First-principles data

| compound | system | theory | remark | energy of the heaped or upright form less the flat-lying form [eV] |
|---|---|---|---|---|
| clean m-HfO2(-111) surface with an adsorbed Rh_5 cluster | adsorbed without reacting with the surface | GGA-PBEsol | the same calculation in r2SCAN+rVV10 missed its lab check | -1.47 |
| In_5 on α-cristobalite SiO2(101) with 4.9 F/nm² | adsorbed without reacting with the surface | rev-vdW-DF2 | the same calculation in r2SCAN+rVV10 missed its lab check | 0.02 |
| silver cluster (n = 5) on a bare TiN(100) substrate | adsorbed without reacting with the surface | r2SCAN+rVV10 | this method missed its lab check; a larger cell may hold a lower, longer shape | 0.10 |
| 6-atom Cu cluster on the bare α-Al2O3(0001) surface | adsorbed without reacting with the surface | rev-vdW-DF2 | the same calculation in r2SCAN+rVV10 missed its lab check; the flat form isn't level | 0.45 |
| 4-atom aluminum cluster on the bare (0001) face of β-Si3N4 | adsorbed without reacting with the surface | HSE06+D3(BJ)//r2SCAN+rVV10 | the same calculation in r2SCAN+rVV10 missed its lab check; the surface is metastable, as it has a lower form | 0.40 |
| iron cluster containing 6 atoms, supported on tungsten(110) | adsorbed without reacting with the surface | RPBE | the same calculation in r2SCAN+rVV10 missed its lab check | 1.13 |
| In4 cluster adsorbed on Si(111) with 1 ML H (H to top Si atom ratio of 1:1) | adsorbed without reacting with the surface | GGA-PBEsol | the same calculation in r2SCAN+rVV10 missed its lab check; a larger cell may hold a lower, longer shape; rests on an intact structure that is metastable against reacting with the surface | 0.09 |
| Nb_4 cluster supported on a MoS2 monolayer | adsorbed without reacting with the surface | HSE06+D3(BJ)//r2SCAN+rVV10 | the same calculation in r2SCAN+rVV10 missed its lab check; rests on an intact structure that is metastable against reacting with the surface | -0.73 |